dielectric-dependent range-separated hybrid r2SCAN predicts that Cl on S's site beside Cl on S's site across the layer in free-standing monolayer 2H-MoS2 has a q at E_F = E_VBM + E_g/2 of 1 e, a largest stable q (signed) of 2 e and a lowest stable charge state of -1 e. rev-vdW-DF2 gives vanadium on W's site beside a vacancy of Se in free-standing monolayer 2H-WSe2 a q at E_F = E_VBM + E_g/2 of -1 e.